Fe2CoNi5 (No. 55), neutral nickel monovacancy (V_Ni) (site 2 of 3), 32 atoms/cell | r²SCAN | average outward breathing displacement of the defect's nearest neighbours: -0.022 Å | largest atomic shift in the host crystal: 0.068 Å